DFT results

r2SCAN run on Co2 Ge2 La1 (I4/mmm) finished: mean atomic volume = 17 Å^3/atom
PET-OMAD-S (machine-learned potential) run on V2MoAl (P42/mmc) finished: heat of formation = -0.2 eV atom⁻¹